Computed values

At the DD-PBE0 on HSE06 geometries level, a nitrogen interstitial next to manganese substituting for gallium in wurtzite gallium nitride (charge 0, spin 5/2, about C1 symmetry, nucleus: Ga with 4 N at 1.92 to 1.96 Å, 3.13 Å from the atom with the most spin) (remark: a state with opposed spins is lower; not HSE06's ground state) shows a net unpaired spin inside the atomic Voronoi polyhedron of 0.009 electrons.

According to rev-vdW-DF2, the reaction CH3NC(CH3)NCH2* → CH3CNCH3* + CH2N* on Al-terminated Ni2Al3(10-11) (remark: this method missed its lab check; a much lower path may exist) has an activation barrier relative to the adsorbed reactant of 1.34 eV and a transition-state energy relative to the gas-phase reactant of -2.73 eV.

At the HSE06 on r2SCAN geometries level, a Ga atom (with a share of the trapped electrons; neighbours O at 1.78, 1.93 and 1.94 Å; nearest metal Ga at 2.39 Å; 2.5 Å from the defect) at an O vacancy holding one H (charge -1; as H on metal; the missing O was bonded to 3 Ga; nearest metals Ga at 1.9 Å, Ga at 2.2 Å, Ga at 2.5 Å, Ga at 2.5 Å and Ga at 2.9 Å) in amorphous In-Ga mixed oxide with a molar In-to-Ga ratio of 1:2 (remark: such values missed their lab check; a learned potential made the glass; metals trap two of the electrons, and in HSE06 such forms are almost never as stable as charge +1; includes a lasting rearrangement of the glass) shows a nuclear quadrupole coupling constant C_Q of ⁷¹Ga of -29.2 MHz and a η (EFG) of 0.09.

At the r²SCAN level, the platinum interstitial in rutile germanium dioxide (P4_2/mnm) shows a Bader charge of the Pt atom in charge state +4 of 1.53 e, a Bader charge of the Pt atom in charge state +3 of 1.17 e, a Bader charge of the Pt atom in charge state +2 of 0.94 e, a Bader charge of the Pt atom in charge state +1 of 0.60 e and a Bader charge of the Pt atom in charge state 0 of 0.16 e.

According to PBEsol on HSE06 geometries, zinc substituting for zirconium in monoclinic zirconia (P2_1/c) (charge -1, spin 1/2, about C1 symmetry, nucleus: O with 3 Zr at 2.07 to 2.18 Å, 2.39 Å from the atom with the most spin) (remark: this charge is never the stable one) has an isotropic hyperfine parameter a for ¹⁷O of -20.9 MHz, a ¹⁷O dipolar hyperfine coupling T (A∥ = a_iso + 2T) of -32.9 MHz, an oxygen-17 quadrupole coupling constant (QCC) of -3.04 MHz and a net unpaired spin inside the atomic Voronoi polyhedron of 0.213 electrons.

At the r2SCAN+rVV10 level, initially bare bixbyite Y2O3(111), after adsorbing 9.3 HBr per nm² (1.94 nm² cell) (remark: a rebuilt layer, which a real surface needn't reach; from a provisional projection) shows a ⟨ICOHP⟩ of intact Y–O back bonds before modification (lifted surface Y bearing 3 added Br) of -4.32 eV and an average ICOHP of the intact Y–O back bonds after modification for a lifted surface Y atom bonded to 3 added Br of -3.52 eV.

At the HSE level, hafnium substituting for aluminum next to carbon substituting for nitrogen in wurtzite aluminum nitride (charge -1, spin 1/2, about Cs symmetry, nucleus: Al with 4 N at 1.90 to 1.94 Å, 2.95 Å from the atom with the most spin, mean of 2 alike) (remark: the isotropic part lacks core polarization) shows a ²⁷Al principal hyperfine constant A_ii (smallest in magnitude) of 7.55 MHz, a ²⁷Al principal hyperfine constant A_ii (middle in magnitude) of 7.78 MHz and a largest-magnitude principal value of the ²⁷Al hyperfine tensor of 38.4 MHz.

According to rev-vdW-DF2, the band of the antisymmetric deformation of CH3 bonded to C (12 modes per cell) at the reacting site after the step O-H* + Hf(OiPr)4 → O-Hf(OiPr)3* + iPrOH on hydroxylated (101) face of α-cristobalite SiO2 with 4.9 OH nm⁻² present as single silanols (1.6 nm² cell) (remark: such values missed their lab check in r2SCAN+rVV10; the product may have lower forms) has an intensity-weighted band center in the harmonic approximation of 1440 cm⁻¹.

At the rev-vdW-DF2 level, iPr-amd adsorbed on Al/Cu-terminated θ-CuAl2(101) (iPr-amd: N,N'-diisopropylacetamidinate) shows a nearest surface Al distance from adsorbate C of 2.44 Å, a nearest surface Al distance from adsorbate N of 1.98 Å, a nearest surface Cu distance from adsorbate N of 2.24 Å, a longest carbon-carbon bond length in the adsorbate of 1.53 Å and a longest intra-adsorbate C-N bond length of 1.48 Å.

At the r²SCAN level, a Zn atom (bonded to 3 O; to 4 O without the defect; 1.68 Å from the defect) at an O vacancy (charge 0; the missing O was bonded to 2 In and 2 Zn; nearest metals In at 1.4 Å, Zn at 1.7 Å, In at 2.6 Å, Zn at 2.7 Å and Zn at 3.0 Å) in amorphous In-Zn mixed oxide with a molar In-to-Zn ratio of 1:1 (remark: not checked against measurements; a learned potential made the glass; it may ionize in a larger cell; with the core hole its sign may differ) shows a Zn 1s binding energy shift without final-state effects, relative to the Zn average in the defect-free film of 0.77 eV and an initial-state contribution to the Zn 1s binding energy shift, referenced to the same atom with no defect present of 0.68 eV.

At the r2SCAN+rVV10//rev-vdW-DF2 level, the ligand dissociation Al(CH3CH(CH2)CH3)2F(ad) → Al(CH3CH(CH2)CH3)F(ad) + CH3CH(CH2)CH3(ad) on NiAl(100) (Al-terminated) (remark: the same calculation in rev-vdW-DF2 missed its lab check; the barrier may be far too high, as the top wasn't joined to the reactant; no saddle, as the path falls straight to the products) shows an energy of the highest point on the proposed path relative to the adsorbed reactant of 0.22 eV and a peak energy of the proposed reaction pathway with respect to the gaseous reactant of -2.44 eV.

At the r2SCAN+rVV10 level, one triplet O2 molecule in amorphous GeSe2 (at one cell's lowest site, centred 3.32 Å from the nearest atom of the undisturbed glass, closest contact O to Ge 3.33 Å, at rest) (remark: a learned potential made the glass; the search can miss sites where the gas takes an electron or reacts) shows a guest harm. vib. freq. (highest, glass fixed) of 1580 cm⁻¹, a 2nd largest harmonic wavenumber of the guest species with the host immobilized of 90 cm⁻¹, a 3rd highest harmonic frequency of the guest (host atoms fixed) of 90 cm⁻¹, a 4th largest harmonic wavenumber of the guest species with the host immobilized of 70 cm⁻¹, a 5th largest harmonic wavenumber of the guest species with the host immobilized of 70 cm⁻¹ and a 6th largest harmonic wavenumber of the guest species with the host immobilized of 40 cm⁻¹.